sinoite (Si2N2O), Co-on-Si substitution, in its lowest form at each charge / hybrid DFT (HSE06) (remark: not checked against measurements) / relaxation volume (charge -2, Fermi level at the valence band top): 14.7 Å³ / relaxation volume (charge -2, Fermi level at the conduction band bottom): -3.8 Å³